DFT results

## delafossite CuTaN2 [R-3m], +1.6% biaxial strain in the (10-10) plane, other dimensions held
DFT (r2SCAN) results
remark: doubtful
electron band mass: 0.38 m₀

## SrAl2TiO6 [P4/mmm]
DFT (r2SCAN) results
electron band mass: 0.99 m₀